Calculated properties

[r2SCAN+U] Sr7LuMn8Se8O48 [#1]: compression modulus = 122 GPa
[r2SCAN+rVV10] CsLi2TlTiO4 [#2]: atomic volume = 16.0 Å³ per atom